Computed values

zinc-blende silicon carbide, As_Si center, q = +1, n_def = 1 × 10²⁰ cm⁻³, no scattering by free carriers; PBEsol (partly with r2SCAN force constants) + T-matrix and Boltzmann transport (remark: the same calculation in r2SCAN missed its lab check on dopants that give free carriers; may not be converged in the phonon mesh); κ_lat at room temperature with the defects modeled as pure mass disorder: 245 W m⁻¹ K⁻¹